{"compound": "Sn2TiS3Se3", "space_group": "No. 146", "method": "PBEsol", "remark": "doubtful: it includes the strain energy of another functional's geometry", "E_form [eV per atom]": -0.7}